First-principles data

CCSD(T)//ωB97X-D3(BJ) predicts that the gas-phase dissociative electron attachment e⁻ + AlMe2(NCO) → AlMe2⁻ + NCO (remark: not checked against measurements) has a thermochemical threshold at 0 K of 4.52 eV.
r²SCAN+rVV10 gives TiBr4 on a (2×2)-O overlayer at fcc hollows on Ir(111), θ_O = 1/4 ML (undissociated, 0.98 molecules/nm²) (remark: at best metastable, as a reacted form is lower in r2SCAN+rVV10; a bond of the surface opens) a slab deformation energy of 2.33 eV, an adsorbate strain energy (distortion/interaction analysis) of 2.39 eV, an E_int between the deformed adsorbate and surface of -7.82 eV, an E_ads,nl (nonlocal dispersion part of the adsorption energy) of -0.92 eV, an adsorption ΔZPE of 0.02 eV and a harmonic wavenumber of the highest-frequency adsorbate mode of 797 cm⁻¹.
RPBE//rev-vdW-DF2 gives the dissociation step Zn(C2H5)(a) → Zn(a) + C2H5(a) on tungsten (110) (remark: this method puts whole depositions too far uphill) a reaction energy E_rxn, non-interacting separate adsorbates of -0.17 eV.
PBE0-D3(BJ) gives the gas-phase reaction RhI3 → RhI2 + I a length of the Rh-I bond to the dissociating ligand before dissociation of 2.460 Å, a Σ(Wiberg-Mayer bond orders) to the leaving ligand of 0.93, a relaxed force constant of the bond that breaks of 204 N/m, a q_Bader(LG), reactant (LG = leaving group) of -0.08 e and a bond snapping energy (electronic, unrelaxed fragments) of 237 kJ/mol.
CCSD(T)//ωB97X-D3(BJ) gives dissociative electron attachment to gas-phase InH(NH2)2 yielding H⁻ and In(NH2)2 (remark: not checked against measurements) a thermochemical threshold at 0 K of 2.33 eV.
PBEsol ΔSCF on r²SCAN+rVV10 geometries predicts that a surface Ru atom (bonded to 9 Ru, and to Si of the adsorbate; level with the adsorbate-free surface's top heavy atom; one of 2 alike) beside intact adsorbed SiCl2 on uncovered (0001) face of ruthenium (adsorbed at an areal density of 0.99/nm²) (remark: its lab check passed, but had no case like this; at best metastable, as a reacted form is lower) has a BE(Ru 3d5/2) relative to the Fermi edge with single-line experimental calibration of 279.58 eV and a binding energy offset of the ruthenium 3d5/2 photoemission peak from the substrate's own peak of -0.41 eV.
rev-vdW-DF2 gives the bond scission of adsorbed CHC(CH)N that gives CHCCH* and N* on molybdenum (111) (remark: not checked against measurements) a reaction energy E_rxn, non-interacting separate adsorbates of -0.63 eV.
PBE0-D3(BJ)//ωB97X-D3(BJ) predicts that the gas-phase reaction HfI4 + Si(OH)2(OSiH3)2 → Hf(OSi(OH)(OSiH3)2)I3 + HI (second reactant: a molecular model of a geminal silanol; surface modeled: silica) (remark: not checked against measurements; another of the model's groups binds in the highest saddle, which may lie too low) has an enthalpy of the singlet transition state relative to the separated reactants at 298 K of -22.3 kJ/mol.